Calculated properties

Formula; Space group; System; Method; Remark; Result
Pd4In3Sn3; Pm, #6; -; GGA-PBEsol; -; theoretical band gap 0.00 eV
Zr2Pt6B; Fm-3m, #225; -; MACE-MPA-0 (machine-learned potential); doubtful: the cell is unstable against strain in DFT; "elastic constant C11 250.1 GPa; elastic constant C12 165.7 GPa; elastic constant C44 -15.73 GPa"
AgNi3Cu2; P-3m1, #164; -; r²SCAN; -; net magnetic moment 0.25 μB/atom
CuCdGaS3; Cc, #9; P1 configuration, 71% heteroatomic pairs; r2SCAN+D3(BJ); -; mean electron effective mass 0.15 m_e
SrCd2H6; C2/m, #12; -; HSE06; -; volume 17.6 Å³/atom
Cu2CoAl3; P4/mmm, #123; -; PET-OMat-S (machine-learned potential); -; "elastic constant C44 97.39 GPa; Poisson's ratio (Hill average) 0.331"
Sc5AuAg4; P4/mmm, #123; -; r²SCAN; -; bulk modulus 93 GPa
Sc4Ta3NbO16; C2, #5; -; r²SCAN; -; formation energy -3.47 eV/atom
CaLaCd; I4mm, #107; -; GGA-PBEsol; -; lowest optical phonon at the zone centre (negative if imaginary) 92.85 cm⁻¹
Sn2S3Se; P-1; -; mBJ; -; theoretical smallest direct gap 1.655 eV
C7H5IO2; P2_1, #4; -; DD-r2SCANH; -; theoretical smallest direct gap 4.147 eV
LiSmAu2P2; P-3m1, #164; -; GGA-PBEsol; -; formation energy -0.76 eV/atom